Computed values

We ran hybrid DFT (HSE06) on a Ta substitutional (Ta_{Ge}) in Ge (at the measured lattice, charge -1, spin 1, about Td symmetry, nucleus: Ge with 3 Ge at 2.44 Å and 1 Ta at 2.52 Å, 2.52 Å from the atom with the most spin, mean of 4 alike) (remark: the isotropic part lacks core polarization) and found that its isotropic ⁷³Ge hyperfine constant is 16.0 MHz and its ⁷³Ge dipolar hyperfine constant T (A∥ = a_iso + 2T) is 0.33 MHz.

We ran DD-PBE0 on HSE06 geometries on Hg on the Ge site (Hg_{Ge}) in rutile GeO2 [P42/mnm] (charge -1, spin 1/2, about D2h symmetry, nucleus: Ge with 6 O at 1.83 to 1.94 Å, 2.93 Å from the atom with the most spin, mean of 2 alike) (remark: the isotropic part lacks core polarization) and found that its isotropic ⁷³Ge hyperfine constant is 9.20 MHz and its ⁷³Ge dipolar hyperfine constant T (A∥ = a_iso + 2T) is -0.17 MHz.